Computed values

With PBEsol, we obtain for Ta3Mo2WN6 (P3) an energy relative to the composition-weighted average of TaMoN$_{2}$ and TaWN$_{2}$ in their P$\bar{6}$ forms of -0.191 meV per atom.